Calculated properties

ZnThSnBr8 (zinc thorium tin bromide) (space group I-4) | optB86b-vdW | net magnetic moment μ 0.00 μB/atom
La2Mn2GaGe3 (space group I-4m2) | r2SCAN | net magnetic moment μ 0.01 μB/atom
Y2SeS2 (space group Pnma) | r2SCAN | net magnetic moment μ 0.00 μB/atom
CsNaH2 (cesium sodium hydride) (space group Cmcm) | r2SCAN | net magnetic moment μ 0.00 μB/atom